1. Ba2Cu6P3 (barium copper phosphide) (P-62m), lanthanum substituting for barium, site fraction 1/6: DFT (PBEsol) energy of substitution -0.7 eV
2. Sn2GeSi9 (P1), aluminum substituting for tin (next to 2 Ge and 2 Si), site fraction 1/4: r2SCAN meta-GGA (remark: doubtful) energy of substitution 0.0 eV
3. Ag2GeSSe2 (Cmc21), Si substituting for Ge, 1 in 6: PET-MAD-S 1.6 (machine-learned potential) energy of substitution -0.7 eV
4. hafnium germanate (P-421m), antimony substituting for germanium, site fraction 1/4: DFT (PBEsol) energy of substitution 1.8 eV
5. In3Ga5Te4Se4 (Pm), iodine substituting for selenium (site 4 of 4), site fraction 1/8: PET-OMAD-S+D3(BJ) (machine-learned potential) energy of substitution 0.5 eV
6. ZrPt2S2Te4 (P3m1), P substituting for S (site 2 of 2), 1 in 8: r2SCAN+rVV10 energy of substitution 0.1 eV
7. Ti4SiN2 (Cmcm), carbon substituting for nitrogen, site fraction 1/12: r2SCAN+D3(BJ) energy of substitution 1.8 eV
8. tin(IV) sulfide (R-3m), hafnium substituting for tin (site 2 of 2), site fraction 1/12: MACE-MPA-0+D3(BJ) (machine-learned potential) energy of substitution -3.1 eV
9. intermetallic SrRh2Zn2 (Fmmm), cadmium substituting for zinc (5-fold site), site fraction 1/12: HSE06 hybrid DFT energy of substitution 0.8 eV
10. bismuth-I, beryllium on a lattice site, site fraction 1/32: MACE-MPA-0 (machine-learned potential) energy of substitution 1.6 eV
11. D019 WIr3, titanium substituting for iridium, site fraction 1/18: DFT (PBEsol) energy of substitution -0.5 eV
12. 1T-hafnium diselenide, antimony substituting for hafnium, site fraction 1/9: r2SCAN+D3(BJ) energy of substitution 4.5 eV
13. beta-gallium(II) selenide, boron substituting for gallium, site fraction 1/16: r2SCAN+D3(BJ)-ATM (remark: doubtful: it includes the strain energy of another functional's geometry) energy of substitution 1.8 eV
14. Ga5AlP4Sb2 (Pmm2), selenium substituting for antimony, site fraction 1/8: r2SCAN+D3(BJ)-ATM energy of substitution -0.1 eV
15. intermetallic ZrRh2Cu (Fm-3m), cobalt substituting for copper, site fraction 1/8: DFT (PBEsol) energy of substitution 0.7 eV
16. CdSiP2 (I-42d), Se substituting for Si, 1 in 8: HSE06 hybrid DFT (remark: doubtful: it includes the strain energy of another functional's geometry) energy of substitution 3.4 eV
17. plutonium monophosphide (Fm-3m), tellurium substituting for phosphorus, site fraction 1/16: DFT (PBEsol) (remark: doubtful) energy of substitution 0.6 eV
18. Ta2RuSi2 (tantalum ruthenium silicide) (C2/m), copper substituting for ruthenium, site fraction 1/6: HSE06 hybrid DFT (remark: doubtful: it includes the strain energy of another functional's geometry) energy of substitution 3.3 eV
19. moissanite-6H (silicon carbide), magnesium substituting for silicon (site 3 of 3), site fraction 1/24: SCAN+rVV10 (remark: doubtful: it includes the strain energy of another functional's geometry) energy of substitution 4.1 eV
20. chalcopyrite magnesium germanium phosphide, beryllium substituting for magnesium, site fraction 1/10: AM05 (remark: doubtful: it includes the strain energy of another functional's geometry) energy of substitution 0.7 eV
21. Fr2ThAt6 (Fm-3m), chlorine substituting for astatine, site fraction 1/24: r2SCAN meta-GGA energy of substitution -1.1 eV
22. Sr3HfFe2O9 (P-3m1), Mn substituting for Fe, 1 in 6: r2SCAN+rVV10 energy of substitution -1.7 eV
23. Ti3Pt2Zn (Pmma), Zr substituting for Ti (next to 4 Pt, 4 Ti and 4 Zn), 1 in 12: PET-OMat-S (machine-learned potential) energy of substitution 0.2 eV
24. Na3GaI4 (I4/mmm), Si substituting for Ga, 1 in 4: PET-OMat-S (machine-learned potential) energy of substitution 2.5 eV
25. intermetallic Ru3NiAl4 (I4/mmm), platinum substituting for nickel, site fraction 1/4: optPBE-vdW (remark: doubtful: it includes the strain energy of another functional's geometry) energy of substitution -0.9 eV
26. intermetallic Nb2Mn3Pt (R-3m), nickel substituting for platinum, site fraction 1/4: HSE06 hybrid DFT energy of substitution 0.9 eV
27. intermetallic Sr2Pt5Ag5 (Pmmm), aluminum substituting for platinum (next to 5 Ag and 3 Pt), site fraction 1/10: DFT-LDA (remark: doubtful: it includes the strain energy of another functional's geometry) energy of substitution -1.1 eV
28. intermetallic VIr2Zn (P4/mmm), gallium substituting for zinc, site fraction 1/8: HSE06 hybrid DFT energy of substitution -0.6 eV
29. SbTe (P-3m1), bismuth substituting for antimony (site 1 of 3), site fraction 1/24: optB88-vdW (remark: doubtful: it includes the strain energy of another functional's geometry) energy of substitution -0.3 eV
30. Sr2AgCu3P4 (strontium silver copper phosphide) (C222), gold substituting for copper (5-fold site), site fraction 1/9: DFT (PBEsol) energy of substitution 0.3 eV
31. C14 Be2W (P63/mmc), Ta substituting for W, 1 in 12: r2SCAN meta-GGA energy of substitution 0.2 eV
32. tetragonal perovskite strontium hafnate, indium substituting for hafnium, site fraction 1/6: MACE-MPA-0 (machine-learned potential) energy of substitution 7.3 eV